Calculated properties

MACE-MPA-0 (machine-learned potential) run on ZrTi3GaAl3 (space group Pm) finished: bulk modulus = 117 GPa
DFT-PBEsol run on CSTi4 (space group I-4m2, no. 119) finished: calculated band gap = 0.00 eV
PET-OMAD-S+D3(BJ) (machine-learned potential) run on MgCd2ZnSe4 (space group I-4), Na substituting for Mg, 1 in 4 finished: substitution energy = 1.47 eV
DFT-PBE run on cubic BaO3Zr, neutral oxygen vacancy, 40 atoms/cell finished: mean outward shift of the defect site's first shell of neighbours = 0.018 Å, largest shift of a host atom = 0.025 Å
DFT-PBE run on Hf3InN4 (space group Pm-3m), P substituting for N (next to 6 Hf), 1 in 16 finished: lattice constant a = 4.660 Å, mean distance from the doped site to its 6 nearest neighbours = 2.472 Å, change in volume per atom = 3.503 %
DFT-r2SCAN run on Ge6Pb2Si3Sn (space group P31m, no. 157), neutral lead vacancy, 36 atoms/cell (remark: doubtful) finished: net spin moment of the cell = 0.250 μB, largest spin moment on one atom = 0.035 μB
WC run on thenardite (Na2SO4) (space group Fddd), (001) surface, 12.3 Å film finished: electron affinity = 1.80 eV
SevenNet-l3i5+D3(BJ) (machine-learned potential) run on ScInAl2O6 (space group R3) finished: formation energy = -2.82 eV/atom
DFT-HSE06 run on S2W, vanadium substituting for tungsten in a sheet, x_V = 8.33% (remark: doubtful: the k-mesh, or the interpolation on it, may be too coarse) finished: ionization energy = 6.11 eV
DFT (LDA) run on MoWReS5Se, sheet (remark: doubtful) finished: work function = 4.31 eV
DFT-r2SCAN run on GeSiTi2 (space group Pmmm, no. 47), gallium substituting for silicon, 1 of 8 replaced finished: substitution energy = 0.07 eV
DFT-r2SCAN run on CSi2Sn (space group Cm, no. 8) finished: mean distance from C to its 4 nearest neighbours = 1.967 Å
DFT-PBEsol run on Si3CGe2 (space group P3m1) finished: formation energy = 0.34 eV/atom
rSCAN run on ClIn (space group Cmcm, no. 63) finished: calculated smallest direct gap = 1.520 eV
DFT-PBEsol run on HfZrCN (space group R3m), (11-20) surface, 8.1 Å film finished: work function = 3.23 eV
DFT-PBE run on AsB (space group I-4m2, no. 119), carbon substituting for boron, 12.5% C-doped, under -0.8% (001) epitaxial strain finished: lattice constant a = 3.381 Å, lattice constant c = 4.820 Å, mean distance from the doped site to its 4 nearest neighbours = 2.097 Å, change in volume per atom = -0.291 %
DFT-PBEsol run on Heusler Ag2LiSn (space group Fm-3m, no. 225), neutral tin-on-silver antisite defect, 32 atoms/cell finished: mean outward shift of the defect site's first shell of neighbours = 0.103 Å, largest shift of a host atom = 0.304 Å
DFT-PBEsol run on CuSn4(110) surface (space group Ccce, no. 68), 5.6 Å slab finished: work function = 4.34 eV
DFT-r2SCAN run on Mo(110) surface (space group Im-3m, no. 229), 11.2 Å slab finished: density of states within about 0.2 eV of the Fermi level = 0.743 states/eV per atom
DFT-PBEsol run on IrPtSi2 (space group P2_1/m, no. 11), neutral platinum-on-iridium antisite defect, 32 atoms/cell finished: mean outward shift of the defect site's first shell of neighbours = 0.016 Å, largest shift of a host atom = 0.057 Å
rev-vdW-DF2 run on SbBN2 (space group P-3m1), S substituting for N (next to 3 B), 1 in 16 finished: lattice constant a = 2.927 Å, lattice constant c = 15.26 Å, mean distance from the doped site to its 3 nearest neighbours = 1.973 Å, change in volume per atom = 0.643 %
DFT-PBE run on NiSn8Zn(100) surface (space group C222, no. 21), 6.5 Å slab finished: surface energy = 0.33 J/m2
HSE03 run on PbSe5Sn4(100) surface (space group I4/mmm, no. 139), 6.3 Å slab finished: work function = 4.37 eV
DFT-PBE run on BCoNi(010) surface (space group Ima2, no. 46), 5.0 Å slab finished: density of states within about 0.2 eV of the Fermi level = 1.073 states/eV per atom, spin polarisation near the Fermi level = -38.00 %, largest spin moment on one atom = 1.284 μB
DFT (LDA) run on BaSrCa8 (space group P4/m), (110) surface, 12.4 Å film finished: density of states within about 0.2 eV of the Fermi level = 1.119 states/eV per atom
SevenNet-l3i5 (machine-learned potential) run on příbramite (CuSbSe2) (space group Pnma, no. 62), (010) surface, 8.1 Å slab finished: surface energy = 0.13 J/m2
DFT (LDA) run on hexagonal close-packed Ru(10-10) surface, 7.0 Å slab finished: work function = 5.19 eV; vs expt.: work function = 4.6 eV (single crystal, (10-10) face, recommended from several methods)
DFT (LDA) run on theta-Al2O3(100) surface, 17.0 Å slab finished: ionization energy = 7.08 eV
DFT-PBEsol run on BiN2STa (space group P-6m2, no. 187) finished: density of states within about 0.4 eV of the Fermi level = 0.156 states/eV per atom
DFT-PBE run on BiSbTe3, sheet finished: electron affinity = 4.43 eV
DFT-PBEsol run on HfN2Nb(11-20) surface (space group P-6m2, no. 187), 9.1 Å slab finished: work function = 4.04 eV
DFT (LDA) run on AgBa2Sb(110) surface (space group Fm-3m, no. 225), 11.6 Å slab finished: electron affinity = 2.97 eV